First-principles data

Compound & Case & Functional & Remark & Result \\
\hline
Ta2O5 (amorphous) & reaction Ta-O + HF → Ta-F + H-O of one molecule with one Ta-O bond, local geometry of one bond selected for a low transition state: length 2.01 Å, Ta–O–Ta angles involving it 100° and 141°, 5 O nearest neighbours at the attacked Ta, 3 Ta at the leaving O & r2SCAN on r2SCAN+rVV10 geometries & barely checked against measurements; a learned potential made the glass; probably about 0.2 eV too low, to judge by coupled cluster on molecules; the search is unsure in glasses with a metal; the attacked bond doesn't fully break & transition-state energy (relative to the free gas and the empty glass) -0.05 eV; activation barrier (from the molecule's lowest state beside the bond) 0.44 eV \\
Si0.5Ge0.5(100)(2×1) at 1 ML Cl coverage (one Cl on each dimer atom) & reaction Cl* + Ge2H6 → H* + GeH2(GeH3)Cl, surface cell area 1.22 nm² & ωB97M-V//r2SCAN+rVV10 with a CCSD(T) cluster correction & r2SCAN+rVV10 missed its lab check on barriers; a lower path may exist; one random arrangement of the alloy & transition-state energy (relative to the separated reactants) 1.26 eV \\
bare tungsten(110) & reaction [C5H7O2]* + HfCp2Cl2 → Cl* + [C5H7O2]Hf(C5H5)2Cl* (HfCp2Cl2 = dichlorobis(cyclopentadienyl)hafnium) at a full inhibitor layer of acetylacetone (enol) (bound by Hacac → C5H7O2* + ½ H2; 2.7 per nm²), surface cell area 1.48 nm² & rev-vdW-DF2//r2SCAN+rVV10 & not checked against measurements; an unconfirmed saddle & transition-state energy (relative to the separated reactants) 1.80 eV; activation barrier (from the adsorbed state) 2.25 eV \\
Si36N22C28H54 model of a-SiCN:H at 39 at% H & reaction Si-CH3 + NH3 → Si-NH2 + CH4 of one molecule with one Si-CH3 bond, single site chosen for a low-energy transition state: bond length 1.86 Å, Si under attack with 2 N and 2 C neighbors, departing C with 3 H and 1 Si neighbors and angles to the bond of 110°, 111° and 112° & PBE0-D3(BJ) on r2SCAN+rVV10 geometries & barely checked against measurements; the glass is a bond-switching model; probably about 0.2 eV too low, to judge by coupled cluster on molecules & transition-state energy (relative to the free gas and the empty glass) 1.72 eV; activation barrier (from the molecule's lowest state beside the bond) 2.09 eV \\